Calculated properties

| formula | symmetry | system | theory | result |
|---|---|---|---|---|
| SnSe2 | - | sheet | HSE06 | theoretical smallest direct gap 1.867 eV |
| V2RhCo3 | P63/mmc | - | PBE | net moment 0.0 μB/atom |
| tetragonal manganese iron oxide (MnFeO₂) | I4₁/amd | - | PW91 | net moment 2.1 μB/atom |
| hexagonal ordered Zr₀.₅Ti₀.₅N | P6̄m2 | started as P-6m2 | PBE | energy of formation -1.6 eV/atom |